Task: estimate the r²SCAN+rVV10 result for a vacancy of O at the 180° domain wall on (010) in polar orthorhombic (Pca21) HfO2 (with the tetragonal pattern reversed and the polar layers in register, which is locally Pbca, charge +1, defect at (0.25, 0.25, 0.25) of the non-polar parent's cell, 4-fold O site, one defect per 53 Å² of wall, wall moving with oxygen crossing the cation plane) (remark: not checked against measurements).
Answer: barrier to domain-wall motion in the defect-free reference, same wall area 0.826 eV

Q: What does HSE06 on r²SCAN+rVV10 geometries give for substitutional lanthanum at the Hf site in the 180° polarization domain wall lying on (100) in Pca2_1 Hf₀.₅Zr₀.₅O₂ (with the tetragonal pattern reversed and the polar layers in register, cations ordered in planes that alternate along c, charge -1, defect at (0, 0, 0) of the non-polar parent's cell, one defect per 51 Å² of wall, wall moving with oxygen crossing the cation plane) (remark: not checked against measurements)?
A: The barrier to domain-wall motion in the defect-free reference, same wall area is 0.106 eV.

Q: What does LDA on r²SCAN+rVV10 geometries give for substitutional lanthanum at the Hf site in the 180° polarization domain wall lying on (010) in Pca2_1 HfO₂ (tetragonal motif maintained across the boundary, polar layers not offset, defect with charge -1 at (0, 0, 0) in the paraelectric parent cell, 53 Å² of boundary per defect, boundary motion via O ions shifting inside their own cation tetrahedra) (remark: not checked against measurements)?
A: The barrier to domain-wall motion in the defect-free reference, same wall area is 0.191 eV.

Q: What does r²SCAN+rVV10 give for substitutional Sc on the Al site with a paired N vacancy at the 180° domain boundary on the (101̄0) plane in wurtzite AlN (zigzag IDB*, defect charge +1 e, positions (0.333, 0.667, 0) and (0.333, 0.667, 0.5) in fractions of the non-polar parent unit cell, 1 defect/93 Å² of domain wall, wall constrained to stay flat while moving) (remark: not checked against measurements)?
A: The barrier to domain-wall motion in the defect-free reference, same wall area is 3.109 eV.

Q: What does r²SCAN+rVV10 give for substitutional aluminum at the Hf site in the 180° polarization domain wall lying on (100) in Pca2_1 Hf₀.₅Zr₀.₅O₂ (tetragonal distortion pattern retained, polar layers in registry, cations ordered in alternating (001) planes, q = -1, defect at fractional coordinates (0, 0, 0) of the nonpolar parent, 51 Å² of wall per defect, wall migration without O atoms leaving their cation tetrahedra) (remark: not checked against measurements; depends on the cell's width)?
A: The barrier to domain-wall motion in the defect-free reference, same wall area is 0.281 eV.

Task: estimate the r²SCAN on r²SCAN+rVV10 geometries result for Zr in place of Al at the 180° domain wall on (11-20) in wurtzite AlN (the armchair inversion boundary, charge +1, one defect per 107 Å² of wall, wall moving held flat) (remark: not checked against measurements).
Answer: barrier to domain-wall motion in the defect-free reference, same wall area 2.048 eV

Q: What does r²SCAN on r²SCAN+rVV10 geometries give for Nb dopant on the Ga sublattice at the (213̄0)-plane 180° domain wall in wurtzite GaN (IDB* with kinks 2.5 u.c. apart, migration step = shift of the existing kinks, q = +2, A_wall = 87 Å² per defect) (remark: not checked against measurements)?
A: The barrier to domain-wall motion in the defect-free reference, same wall area is 1.135 eV.

Task: estimate the PBEsol on r²SCAN+rVV10 geometries result for Si_Hf at the head-to-tail 90° (011) DW in o-Hf₀.₅Zr₀.₅O₂ (Pca21) (a twin that exchanges b and c, by the operation (a,c,b), cations ordered in planes that alternate along a, charge 0, defect at (0, 0, 0) of the non-polar parent's cell, one defect per 75 Å² of wall, wall moving with oxygen staying in its cation tetrahedron) (remark: not checked against measurements).
Answer: barrier to domain-wall motion in the defect-free reference, same wall area 0.068 eV

Q: What does LDA on r²SCAN+rVV10 geometries give for F substituting for O at a (112̄0)-oriented 180° domain wall in R3c LiNbO₃ (wall of Y type, charge +1, defect at (0.625, 0.875, 0.25) in the non-polar parent phase's rhombohedral cell, coverage of one defect per 82 Å² of wall) (remark: not checked against measurements)?
A: The barrier to domain-wall motion in the defect-free reference, same wall area is 0.141 eV.

Q: What does PBEsol on r²SCAN+rVV10 geometries give for (Y_Hf, V_O) defect pair at the 180° domain wall parallel to (100) in the polar orthorhombic Pca2₁ phase of Hf₀.₅Zr₀.₅O₂ (tetragonal pattern: kept, polar layers: in register, cation order: alternating planes along c, defect charge: +1, positions in nonpolar parent cell: (0, 0, 0) and (0.25, -0.25, 0.25), O site coordination: 3, wall area per defect: 51 Å², wall motion path: O stays in its cation tetrahedron) (remark: not checked against measurements; depends on the cell's width)?
A: The barrier to domain-wall motion in the defect-free reference, same wall area is 0.294 eV.

Task: estimate the r²SCAN+rVV10 result for substitutional aluminum at the Hf site in the 180° polarization domain wall lying on (010) in Pca2_1 HfO₂ (with the tetragonal pattern reversed and the polar layers in register, which is locally Pbca, charge -1, defect at (0, 0, 0) of the non-polar parent's cell, one defect per 53 Å² of wall, wall moving with oxygen staying in its cation tetrahedron) (remark: not checked against measurements).
Answer: barrier to domain-wall motion in the defect-free reference, same wall area 2.124 eV

Task: estimate the r²SCAN on r²SCAN+rVV10 geometries result for substitutional barium at the Hf site in the 180° polarization domain wall lying on (010) in Pca2_1 Hf₀.₅Zr₀.₅O₂ (Pbca-type DW (tetragonal-mode reversal, no polar-layer shift), alternating (001) cation planes, charge state -2, defect site (0, 0, 0) of the nonpolar parent, 53 Å² of DW per defect, DW migration with O crossing the cation plane) (remark: not checked against measurements).
Answer: barrier to domain-wall motion in the defect-free reference, same wall area 0.774 eV